Computed values

hydroxylated α-Al2O3 (0001) facet with bridge-bonded OH at a surface concentration of 15.3/nm², Al atom (in C2H6Al; bonded to 2 C, and to 2 O of the surface) of the adsorbed product of the step O-H* + AlMe3 → O-AlMe2* + CH4, θ = 0.73 nm⁻²
functional: r2SCAN ΔSCF on r2SCAN+rVV10 geometries
remark: not checked against measurements; the product may have lower forms
binding-energy shift ΔE_B of the Al 2p3/2 level relative to Al with 3 C neighbors in gaseous Me3Al: -2.48 eV
initial-state part of the Al 2p3/2 shift (relative to Al bonded to 3 C in gaseous AlMe3): -1.46 eV
final-state (screening) part of the Al 2p3/2 shift (relative to Al bonded to 3 C in gaseous AlMe3): -1.02 eV